According to transition-state theory on RPBE with r2SCAN+rVV10's prefactor, an isolated Os atom on pristine Pnma-NiSi(010) (b < a, c) (remark: the same calculation in r2SCAN+rVV10 missed its lab check on barriers; the thin slab distorts; the surface is metastable, as it has a lower form; the prefactor is assumed, and may be tenfold off) has a single-path hopping rate in the most favourable direction at 25 °C of 3.7e-13 s⁻¹, a single-path hopping rate in the most favourable direction at 100 °C of 4.2e-08 s⁻¹, a single-path hopping rate in the most favourable direction at 250 °C of 0.024 s⁻¹ and a single-path hopping rate in the most favourable direction at 400 °C of 37 s⁻¹.
According to transition-state theory on RPBE with rev-vdW-DF2's prefactor, an adsorbed V monomer on the clean (001) surface of beta-Mo<sub>2</sub>N (remark: the same calculation in r2SCAN+rVV10 missed its lab check on barriers) has a single-path hopping rate in the most favourable direction at 25 °C of 760 s⁻¹, a single-path hopping rate in the most favourable direction at 100 °C of 68000 s⁻¹, a single-path hopping rate in the most favourable direction at 250 °C of 1.1e+07 s⁻¹ and a single-path hopping rate in the most favourable direction at 400 °C of 2e+08 s⁻¹.
According to transition-state theory on RPBE with r2SCAN+rVV10's prefactor, a single Nb adatom on Cu(111) (remark: the same calculation in r2SCAN+rVV10 missed its lab check on barriers; only a scale, as the barrier is under 3 kT) has a single-path hopping rate in the most favourable direction at 25 °C of 8.3e+11 s⁻¹, a single-path hopping rate in the most favourable direction at 100 °C of 9.2e+11 s⁻¹, a single-path hopping rate in the most favourable direction at 250 °C of 1e+12 s⁻¹ and a single-path hopping rate in the most favourable direction at 400 °C of 1.1e+12 s⁻¹.
At the transition-state theory on r2SCAN+rVV10 level, a single Sn adatom on TiN(111), with a full layer of O in the places of the next N (remark: this method missed its lab check on barriers; an idealized termination) shows a single-path hopping rate in the most favourable direction at 25 °C of 5.7e+06 s⁻¹, a single-path hopping rate in the most favourable direction at 100 °C of 7.8e+07 s⁻¹, a single-path hopping rate in the most favourable direction at 250 °C of 1.6e+09 s⁻¹ and a single-path hopping rate in the most favourable direction at 400 °C of 8.1e+09 s⁻¹.